DFT results

Crystal & Space group & Theory & Frequency of the highest optical mode at Γ in the computed cell [cm^-1] & Mixing energy relative to BP and BSb in the F$\bar{4}$3m structure [meV/atom] \\
\hline
B$_4$SbP$_3$ & P$\bar{4}$3m & PBE+D4 & 799.5 & 120.6 \\